Simulation summary

AuCo2Sn2 [Pmma, orthorhombic] by TM → theoretical band gap 0.00 eV
Ge3S4Te2 [P3m1, trigonal], +1% biaxial strain in the (0001) plane by HSE06+D3(BJ) → theoretical band gap 0.00 eV